Within HSE, AuSn [Pnma] is found to have a frequency of the lowest Γ-point optical mode (negative values denote imaginary frequencies) of 43.21 cm-1.